First-principles data

According to HSE06 on r²SCAN geometries, the recoil ejection of F from the surface of initially bare diamond(100), with symmetric dimers (2×1), then modified (added F: 7.9 per nm²) (kick along the outward normal to the F atom, which has 1 F-C bond to the surface and is outermost, 1.01 nm² cell at 0 K) (remark: the same calculation in r2SCAN missed its lab check on differences between elements' cohesive energies) has an energy to remove a neutral F atom to infinity without relaxation of 5.03 eV.

At the r²SCAN+rVV10//rev-vdW-DF2 level, the reaction CH3C(CH2)CH2* → tmm* + H* on Al/Ru-terminated RuAl(110) (tmm: trimethylenemethane) (remark: the same calculation in rev-vdW-DF2 missed its lab check; a stray imaginary mode, so a lower structure may lie near; the slab's lower magnetic state isn't used) shows a forward barrier Ea,fwd, referenced to the adsorbed reactant of 0.62 eV.

At the GGA-PBEsol level, the band of the O-H stretch of weakly hydrogen-bonded OH bonded to Si (the lower in wavenumber of 2 such; one mode per cell) at the reacting site before the step O-H* + SiH2I2 → O-SiH2I* + HI on α-cristobalite SiO2(101) with 4.9 single silanols per nm² (1.6 nm² cell) (remark: not checked against measurements) shows a per-cell infrared absorption intensity for light polarized normal to the surface of 15 km/mol.

According to r²SCAN+rVV10//rev-vdW-DF2, the reaction NH3* → NH2* + H* on Mo(110) precovered with 12.5 CO per nm² (1.12 nm² cell) (remark: not checked against measurements) has a ΔE of reaction with adsorbates at infinite separation of -0.35 eV.

At the HSE06 + transition-state theory with r²SCAN prefactors level, H interstitial in amorphous In-Ga-Zn-O (In:Ga:Zn = 1:1:4) (sample average) (remark: a learned potential made the glass; the activation energy is too high, to judge by measurements) shows a log10 defect diffusivity (cm²/s), 100 °C, EF at conduction band minimum, trapping at q = -1 of -16.3 and a log10 defect diffusivity (cm²/s), 200 °C, EF at conduction band minimum, trapping at q = -1 of -13.2.

According to DD-PBE0 on HSE06 geometries, the Sb–Se complex (Sb_Si–Se_Si) in Si-I (q = 0, S = 1/2, approximately C_3v symmetry) (remark: probably depends on the cell's size) has a total antimony spin population of 0.01 electrons, a total selenium spin population of 0.03 electrons and a total silicon spin population of 0.96 electrons.

According to DD-r²SCAN, a C substitutional on O in periclase (MgO) (total magnetic moment 3 μB for q = +1 and 2 μB for q = 0) (remark: such values missed their lab check) has a FWHM at 0 K of the luminescence from hole capture by a centre of charge 0 of 0.69 eV.

According to rev-vdW-DF2, the band of the rock of NH2 bonded to Si (the higher in wavenumber of 2 such; 2 modes per cell) at the reacting site after the step N-H* + MoCl5 → N-MoCl4* + HCl on β-Si3N4(0001) functionalized with NH2 at 6.0/nm² and NH at 6.0/nm² (simulation cell of 1.5 nm²) (remark: such values missed their lab check in r2SCAN+rVV10; other bonds also changed, which the equation doesn't show; the product may have lower forms) has an intensity-weighted mean harmonic frequency of 888 cm^-1.